Calculations on In2SeS in Pm (Pm order with 56% unlike pairs) with r2SCAN+rVV10 yield a calculated band gap of 0.9 eV. With HSE06, we obtain for tetragonal BaSrSbCl in P4/mmm, tetragonal (same cell size and shape as BaSrAsCl) a calculated band gap of 0.0 eV. With GW (G₀W₀@LDA), we obtain for perovskite potassium magnesium fluoride in Pm-3m, cubic ((001)-plane biaxial strain: +3%) a calculated band gap of 11.3 eV. With HSE06@PBE, we obtain for InAlO3 in Imma (+1% biaxial strain in the (010) plane) a calculated band gap of 3.1 eV. Calculations on orthorhombic Hf₃GeO₈ in Amm2, orthorhombic with LDA yield a calculated band gap of 2.3 eV. With mBJ, we obtain for tetragonal lead titanate a calculated band gap of 2.2 eV. With HSE06, we obtain for monoclinic NaCoO₂ (sodium cobalt oxide) in C2/m, monoclinic (same cell size and shape as NaFeO₂) a calculated band gap of 3.6 eV. Calculations on TiNbO4 in Pmma with SCAN yield a calculated band gap of 0.0 eV. With PW91, we obtain for hexagonal MoCo in P-6m2, hexagonal (same cell size and shape as MoRu) a calculated band gap of 0.0 eV. With HSE06@PBE, we obtain for rhombohedral Cs₂CdSe₂O₆ in R-3m, rhombohedral a calculated band gap of 5.6 eV. Calculations on TaRu in P4/mmm (+2% biaxial strain in the (110) plane, other dimensions held) with revTPSS yield a calculated band gap of 0.0 eV. With PBE0, we obtain for HgZnSe2 in P3m1 (+2.4% uniaxial strain along [1-100]) (remark: doubtful: the step to a band edge, which was taken from another method's bands, may not hold here) a calculated band gap of 1.2 eV. Calculations on tetragonal Ba₃TiO₅ in I4/mcm, tetragonal with PBEsol yield a calculated band gap of 2.6 eV. With PBEsol+D3(BJ), we obtain for hexagonal Cd₂SSe in P-6m2, hexagonal ((0001)-plane biaxial strain: +2.4%, cell clamped out of plane) (remark: doubtful: the gap is so narrow that the bands may be crossed or inverted) a calculated band gap of 0.1 eV. With GW (G₀W₀@PBE), we obtain for 3R-molybdenum disulfide ((0001)-plane biaxial strain: +1.5%, cell clamped out of plane) a calculated band gap of 1.1 eV. Calculations on orthorhombic Al₄PAs₃ in Pmm2, orthorhombic ((001)-plane biaxial strain: +2%) with GW (G₀W₀@PBE) yield a calculated band gap of 1.8 eV.